A sheet of SnS2 was studied in HSE06@PBE, where its electron affinity equals 4.9 eV.
Within HSE06@PBE, AlBN2(11-20) [R3m, #160] (thickness t = 5.7 Å) is found to have an electron affinity of 2.3 eV.
A freestanding sheet of Sc4Se3Te3 [P2/m, #10] (1L) was studied in PBE+D3(BJ), where its electron affinity equals 4.9 eV.
Within DFT (r2SCAN), NaNO2(010) [Imm2, #44] (thickness t = 13.5 Å) is found to have an electron affinity of 4.3 eV.
Within DFT (PBEsol), a sheet of MnP2GeSe6 is found to have an electron affinity of 4.4 eV.
Te_S in a sheet of Hf3Se5S (site fraction 1/4) was studied in optB88-vdW, where its electron affinity equals 5.1 eV.
CuPt-ordered InAlP2(11-20) [R3m, #160] (thickness t = 8.0 Å) was studied in HSE06@PBE, where its electron affinity equals 3.8 eV.
ZnSiS3(010) [Cc, #9] (thickness t = 22.2 Å) was studied in DFT (PBEsol), where its electron affinity equals 4.3 eV.
Cd3Se2S(010) [Cmc21, #36] (thickness t = 11.0 Å) was studied in HSE06@PBE, where its electron affinity equals 4.3 eV.
Within optB88-vdW, a sheet of SnSb2S2Te2 [R3m] (1 layer) (remark: doubtful) is found to have an electron affinity of 3.5 eV.
A (001) film of SiO2 (about 9 Å thick) was studied in DFT (r2SCAN), where its electron affinity equals 3.9 eV.
Ge2Si5C(100) [I-4, #82] (thickness t = 10.5 Å) was studied in DFT (PBEsol), where its electron affinity equals 4.5 eV.
Within PBE0@PBE, the (010) surface of Zn2SSe [Pmc21] (20.5 Å film) is found to have an electron affinity of 3.5 eV.
Cd3SeTe2(010) [Imm2, #44] (thickness t = 13.5 Å) was studied in DFT (LDA), where its electron affinity equals 4.5 eV.
Within HSE06@PBE, PbCdSTe(11-20) [R3m, #160] (thickness t = 4.3 Å) is found to have an electron affinity of 2.9 eV.
In the lab, AlN (P63mc) shows an electron affinity of 1.9 eV. Within SCAN, 2H-AlN(10-10) (thickness t = 13.5 Å) is found to have an electron affinity of 2.7 eV.